Simulation summary

## monoclinic (P21/c) ZrO2 with Ga on 6.25% of the cation sites and V on 6.25% of the cation sites, stress-free, one quasi-random Zr28Ga2V2O64 cell
r2SCAN meta-GGA results
remark: not checked against measurements
ε∞ (mean): 4.98

## Si–O bond-breaking reaction of the HF₂⁻ anion with the silylated oxide or low-κ film model cluster SiF₃-OSi(CH₃)₃ in water, 3 further explicit waters, etchant at 1 mol/L, associative path
PBE0-D3(BJ)/SMD//B3LYP-D4 results
remark: this method missed its lab check; rough, as its top isn't a saddle
largest free energy barrier at 25 °C measured from the reactants or any preceding minimum: 34.1 kJ mol⁻¹
common logarithm of the transition-state theory (TST) rate per bond per second in 1 molar etchant at 25 °C: 6.8

## the reaction SiCl2CH3* → CH3* + SiCl2* on Ni(111)
optB88-vdW//rev-vdW-DF2 results
remark: the same calculation in rev-vdW-DF2 missed its lab check
energy barrier for the surface reaction from the adsorbed initial state: 0.80 eV

## the gas-phase dissociation RuF2(NH2)⁻ → RuF(NH2) + F⁻
ωB97M-V//ωB97X-D3(BJ) results
remark: not checked against measurements
ΔE of dissociation at 0 K: 2.65 eV

## paratellurite (tellurium dioxide), N-for-O substitution (N_O)
r2SCAN meta-GGA results
unpaired-spin count for q = +5: 0.0
unpaired-spin count for q = +2: 1
unpaired-spin count for q = +1: 0.0
unpaired-spin count for q = -1: 0.0

## MnCl(CO)₃⁻ + CO⁺ ion-pair channel of gas-phase MnCl(CO)₄ under electron impact
r2SCAN-D4//ωB97X-D3(BJ) results
remark: not checked against measurements; the double hybrid and the other functionals disagree
0 K thermochemical threshold energy: 12.66 eV

## Si-terminated IrSi(011) with H at the transition state for inward diffusion, axes b < a < c, the most weakly bound atom of an adsorbed layer of 10.2 H atoms/nm² (8 per cell), with the others left on the surface, between its most stable site on the surface and that up to 2.15 Å deep
rev-vdW-DF2 results
height h of H above the top atoms of the bare surface: -0.62 Å
closest hydrogen–silicon contact distance: 1.70 Å
closest hydrogen–iridium contact distance: 1.73 Å
r(H···H) to the closest other H in the layer: 2.37 Å
QTAIM charge of H: -0.36 e

## cubic nickel monoaluminide [No. 221], freestanding [110]-oriented nanowire, 0.86 nm in diameter,, 20 atoms per repeat, as Al10Ni10
RPBE on rescaled r2SCAN geometries results
remark: not checked against measurements
excess energy with respect to bulk at 0 K: 0.678 eV per atom
effective surface energy γ_eff at 0 K (excess energy per nominal area): 1.92 J m-2

## gas-phase dissociation CH3C≡CH → CH2C≡CH + H, parent molecule: propyne
ωB97M-V//ωB97X-D3(BJ) results
remark: not checked against measurements
0 K bond dissociation energy: 3.85 eV

## [Y(C₄H₄O₆)(H₂O)₅]⁺ in aqueous solution, dodecahedral, singlet, ligand bound by 1 alcohol OH and 2 carboxyl O, protonated at alcohol O and coordinated alcohol O; ligand, in any protonation state: L-tartrate
B3LYP-D4/C-PCM with no outer waters results
d_min(Y–O_carboxyl): 2.299 Å
longest Y–O(carboxyl) bond length: 2.323 Å
bond length from Y to the ligand's alcohol OH: 2.444 Å
shortest yttrium–water bond length: 2.392 Å
length of the longest yttrium–water bond: 2.441 Å

## gas-phase dissociation TiF4(NCMe) → TiF3(NCMe) + F, NCMe: acetonitrile
ωB97M-V//ωB97X-D3(BJ) results
remark: not checked against measurements
0 K bond dissociation energy: 5.24 eV

## gaseous Nb(NtBu)(NEt2)3, name: (tert-butylimido)tris(diethylamido)niobium (TBTDEN)
ωB97M-V//ωB97X-D3(BJ) results
proportion of Nb 4d character in the extra electron's orbital in the optimised anion structure: 76 %
proportion of N 2p character in the extra electron's orbital in the optimised anion structure: 9 %
r_rms of the extra electron's orbital in the relaxed anion: 1.7 Å

## atomic H adsorbed on Si/Ti-terminated C54-TiSi2(131) (axes a < b < c)
optB88-vdW//rev-vdW-DF2 results
remark: the same calculation in rev-vdW-DF2 missed its lab check
formation energy with H₂(g) as the reference state: -0.22 eV

## amorphous InGaZnO_x (In/Ga/Zn molar ratio 5/1/3), In atom (bonded to 6 O; 3.71 Å from the defect) at an O vacancy holding two H (charge +2; as one H on metal and a hydroxyl; the missing O was bonded to 3 In and 1 Zn; nearest metals In at 2.1 Å, In at 2.1 Å, In at 2.6 Å, Zn at 2.7 Å and In at 3.6 Å)
r2SCAN meta-GGA results
remark: such values missed their lab check, which had only other elements; a learned potential made the glass; includes a lasting rearrangement of the glass
indium-115 quadrupolar coupling C_Q: 104 MHz
asymmetry parameter η of the electric field gradient tensor: 0.53

## rock salt GaN with Zr on 12.5% of the cation sites and compensating vacancies on 4.17% of the cation sites, stress-free, one quasi-random Ga40Zr6N48 cell
HSE06 on r2SCAN+rVV10 geometries results
remark: the same calculation in r2SCAN+rVV10 missed its lab check
total energy relative to the wurtzite structure: 640.9 meV per formula unit

## hexagonal zirconium diboride [No. 191], AlB2-type structure, in shear on (11-22) along [11-2-3], other stresses relaxed
DFT (PBEsol) results
remark: past the first instability in r2SCAN
true stress in shear at 38.5% strain: 45.2 GPa

## pristine (010) facet of Pnma NiSi (smallest lattice constant b), C atom (bonded to H, 2 C and Co; one of 2 alike) of intact adsorbed CoCp(CO)2, coverage 0.89 per nm²
PBEsol ΔSCF on r2SCAN+rVV10 geometries results
remark: its lab check passed, but had no case like this; the thin slab distorts; the surface is metastable, as it has a lower form; partly dissociated, with a bond stretched by over 18%; a bond of the surface opens
C 1s core-level binding energy relative to EF (calibrated against one experimental peak): 284.18 eV

## polar orthorhombic (Pca21) HfO2 with Sc on 12.5% of the cation sites and compensating vacancies on 3.12% of the O sites, (001) film at +2% biaxial strain, one quasi-random Hf28Sc4O62 cell, single domain, axis 1 the long one and 3 along the polarization as counted from fluorite
DFT-LDA results
remark: not checked against measurements
stress-form piezoelectric constant (e33): -1.44 C/m2
stress-form piezoelectric constant (e31): -1.49 C/m2
stress-form piezoelectric constant (e32): -1.14 C/m2
stress-form piezoelectric constant (e15): -0.20 C/m2
stress-form piezoelectric constant (e24): 0.50 C/m2

## zinc-blende SiGe [F-43m], V migration by the interstitial mechanism, an ordered alloy, path: the lowest for long-range travel, charge +2
HSE06 hybrid DFT results
remark: not checked against measurements
migration energy: 1.43 eV
volume of migration, defined as +∂Em/∂p: 8.4 Å³
lowest slope of migration energy vs. tensile biaxial strain in the (001) plane among hop orientations: -63 meV/%
dE_m/dε for in-plane biaxial strain, (001) plane (ε > 0 in tension, max. over orientations): -46 meV/%
lower limit over orientations of the slope of hopping barrier versus tensile strain, uniaxial loading along [110]: -43 meV/%
highest change in migration barrier per unit tensile strain over all orientations, uniaxial stress along [110]: -2 meV/%

## gaseous NFBr, name: bromofluoronitrogen
ωB97M-V//ωB97X-D3(BJ) results
N 2p contribution to the orbital from which the electron is removed in vertical ionisation: 58 %
Br 4p contribution to the orbital from which the electron is removed in vertical ionisation: 28 %
F 2p contribution to the orbital from which the electron is removed in vertical ionisation: 12 %
root-mean-square orbital radius r_rms of the electron removed by vertical ionization: 1.4 Å

## a-InZnO (In:Zn = 1:3), Zn atom (bonded to 4 O; 3.19 Å from the defect) at an O vacancy (charge +2; the missing O was bonded to 1 In and 3 Zn; nearest metals Zn at 1.7 Å, In at 2.0 Å, Zn at 2.6 Å, Zn at 3.1 Å and Zn at 3.2 Å)
LAK on r2SCAN geometries results
remark: such values missed their lab check; a learned potential made the glass
electric quadrupole interaction constant C_Q(⁶⁷Zn): 22.6 MHz

## bare tungsten(110), MoOCl4 adsorbed on a full inhibitor layer of acetic acid (bound by AcOH → C2H3O2* + ½ H2; 7.4 per nm²), 1.48 nm² cell, gas at 10 Pa
transition-state theory on r2SCAN+rVV10 results
remark: not checked against measurements; each molecule is taken to wait as the bound ion; the adsorbed precursor is ionized, so this holds only at about one per cell; with estimated vibrations
log10 θeq of the intact molecule at 400 °C, neglecting reactions: 0.0

## alpha-quartz silicon dioxide [No. 154], O interstitial (Oᵢ), net spin 1 μB at charge +1 and 0 μB at charge 0, in a metastable form at charge +1
HISS results
remark: such values missed their lab check
E(q = +1, Req of q = 0) − E(q = +1, Req of q = +1): 1.83 eV
mean number of phonons emitted (Huang–Rhys factor) on relaxing in charge state +1 from the charge 0 geometry: 42
ħΩ (charge +1, +1/0 configuration coordinate): 38 meV
E(q = 0, Req of q = +1) − E(q = 0, Req of q = 0): 2.04 eV
mean number of phonons emitted (Huang–Rhys factor) on relaxing in charge state 0 from the charge +1 geometry: 44
ħΩ (charge 0, +1/0 configuration coordinate): 41 meV

## the gas-phase dissociation CoEt(CO)3 → Co(CO)3 + C2H5
B2GP-PLYP-D3(BJ)//ωB97X-D3(BJ) results
remark: not checked against measurements; the double hybrid and the other functionals disagree; spin-contaminated
0 K bond dissociation energy: 3.49 eV